Simulation summary

Q: What does r2SCAN give for LaTaO4 [I41/a] (at 20 GPa)?
A: The cell length a is 5.236 Å, the unit-cell parameter c is 10.79 Å, the D_calc is 8.616 g/cc, the average nearest-neighbor distance is 1.955 Å, the shortest La–neighbor distance in the first coordination shell is 2.389 Å and the longest La–neighbour distance in the first coordination sphere is 2.396 Å.

Task: estimate the HSE06 result for monoclinic Hf2Cr intermetallic [C2/m].
Answer: near-Fermi-level density of states (DOS, window half-width ≈ 0.2 eV) 0.503 states/eV per atom

Task: estimate the MACE-MPA-0 (machine-learned potential) result for hexagonal zirconium nitride ZrN [P-62m] (lattice parameters set to ZrO values).
Answer: GH 78.28 GPa, E_Hill 209.3 GPa, c11 365.8 GPa, c12 254.5 GPa, c13 105.9 GPa and c33 310.0 GPa
Experiment gives unstrained ZrN (NaCl type, Fm-3m) a shear modulus of 159 GPa. Experiment gives unstrained ZrN (fcc, Fm-3m) a Young's modulus of 510 GPa.

Task: estimate the PBEsol result for hexagonal Au2Pb3 intermetallic [P6_3/mmc].
Answer: atomic volume 26.3 A^3/atom